Computed values

amorphous In-Ga-Zn-O (In:Ga:Zn = 3:1:1), O atom (neighbours Ga at 1.83 Å (which has 4 O), Ga at 2.06 Å (5 O), In at 2.07 Å (5 O)), defect-free quenched configuration #3, spectral broadening 1 eV, measured ZnO peak used as the energy calibration standard / LAK with a full core hole on r2SCAN geometries (remark: such values missed their lab check; a learned potential made the glass) / O K-edge absorption onset at a cross section of 0.25 Mb 531.55 eV / O K-edge XAS intensity-weighted average energy (IWAE, 528–548 eV) 538.62 eV / E_peak (O K-edge XAS, peak 1 of 3) 534.7 eV / O K-edge absorption peak energy (2nd of 3 peaks) 539.9 eV / energy position of peak 3 of 3 in the O K-edge absorption spectrum 544.2 eV
amorphous InGaZnO4 of low density (4.75 g/cm³), Ga atom (bonded to 4 O; 2.95 Å from the defect) at an O vacancy holding one H (charge +1; as H on metal; the missing O was bonded to 1 In, 2 Ga and 1 Zn; nearest metals Ga at 1.9 Å, Ga at 2.2 Å, In at 2.3 Å, Zn at 2.5 Å and Ga at 3.0 Å) / LAK on r2SCAN geometries (remark: such values missed their lab check; a learned potential made the glass) / ⁷¹Ga C_Q -14.2 MHz
atomic N surface species on the Al-terminated (110) face of Al3Ta / rev-vdW-DF2 / net atoms-in-molecules (AIM) charge of the adsorbate -2.00 e / ΔΦ (after minus before adsorption) at one adsorbate per 1.4 nm² 0.11 eV / upper end of the adsorbate's harmonic vibrational spectrum 661 cm^-1
monoclinic O2Zr, interstitial N (N_{i}), charge +2, spin 1/2, about C1 symmetry, nucleus: O with 3 Zr at 2.04 to 2.15 Å, 2.56 Å from the atom with the most spin / r2SCAN on HSE06 geometries / nuclear quadrupole coupling constant of ¹⁷O -0.69 MHz / spin density integrated over the atom's Voronoi cell 0.010 electrons